Simulation summary

crystal	space group	case	functional	remark	result
TiSi	Pnma	self-supporting film (orientation (010), thickness 0.73 nm), 4 ML thick	RPBE on rescaled r2SCAN geometries	not checked against measurements	E − E_bulk per atom at 0 K 0.448 eV atom⁻¹; excess energy per unit nominal surface area at 0 K 1.73 J/m^2
aqueous conversion of [Bi(NH2OH)(H2O)7]³⁺ (dodecahedral, singlet, ligand bound by 1 O on N, protonated at amine N) to [Bi(NH2OH)(H2O)8]³⁺ (tricapped trigonal prismatic, singlet, ligand bound by 1 amine N, protonated at O on N)	-	balanced by liquid water; ligand, in any protonation state: hydroxylamine	r2SCAN-D4/SMD//B3LYP-D4 with no outer waters	not checked against measurements	standard Gibbs energy change at 25 °C 23.2 kJ mol⁻¹
C54 TiSi2 (011) twin boundary with Ti substituting for Si	-	0.88 solute atoms nm⁻², cell setting with a shortest and c longest	RPBE	not checked against measurements	segregation energy at the most favorable site relative to the corresponding bulk TiSi2 site, negative if segregating -0.12 eV
(10-10) face of AlN with one F adsorbed on each topmost Al site and one H on each topmost N site	-	etch step *AlF + *N + HF(g) + H2O(g) → *AlF-F + *N-H + H2O(g) (HF splitting its H-F bond over AlF and N, with H2O as the proton's relay), 0.93 nm² surface cell	RPBE//r2SCAN+rVV10	not checked against measurements	co-adsorption energy of the two reactant molecules (negative if bound) -0.52 eV; ΔE_rxn with reactants and products at infinite separation 2.15 eV; energy of the separated products relative to the separated reactants for the best site found 0.70 eV; reaction energy from separated reactants to adsorbed products 2.02 eV